Within r²SCAN+rVV10//rev-vdW-DF2, cyclo[CH2CH2CH2CHCH](ads) on Ni2Al3(10-11), Al-terminated (remark: the same calculation in rev-vdW-DF2 missed its lab check on binding energies) is found to have a Gibbs free energy change on adsorption (harmonic) at 200 °C and 10 Pa of -0.39 eV, a Gibbs free energy change on adsorption (harmonic) at 300 °C and 10 Pa of -0.12 eV and a Gibbs free energy change on adsorption (harmonic) at 400 °C and 10 Pa of 0.16 eV.
Within rev-vdW-DF2, AlH2(Me-amd) adsorbed on Al-terminated NiAl(100) (Me-amd: N,N'-dimethylacetamidinate) (remark: this method missed its lab check on binding energies) is found to have a Gibbs free energy change on adsorption (harmonic) at 200 °C and 10 Pa of -2.02 eV, a Gibbs free energy change on adsorption (harmonic) at 300 °C and 10 Pa of -1.67 eV and a Gibbs free energy change on adsorption (harmonic) at 400 °C and 10 Pa of -1.32 eV.
Within r²SCAN+rVV10//rev-vdW-DF2, chd adsorbed on Pt(111) (chd: 1,3-cyclohexadiene) (remark: the same calculation in rev-vdW-DF2 missed its lab check on binding energies) is found to have a Gibbs free energy change on adsorption (harmonic) at 200 °C and 10 Pa of -1.49 eV, a Gibbs free energy change on adsorption (harmonic) at 300 °C and 10 Pa of -1.19 eV and a Gibbs free energy change on adsorption (harmonic) at 400 °C and 10 Pa of -0.90 eV.
Within optB88-vdW//rev-vdW-DF2, CH3F adsorbed on Si-terminated Mo5Si3(110) (remark: the same calculation in rev-vdW-DF2 missed its lab check on binding energies) is found to have a Gibbs free energy change on adsorption (harmonic) at 200 °C and 10 Pa of 0.70 eV, a Gibbs free energy change on adsorption (harmonic) at 300 °C and 10 Pa of 0.89 eV and a Gibbs free energy change on adsorption (harmonic) at 400 °C and 10 Pa of 1.08 eV.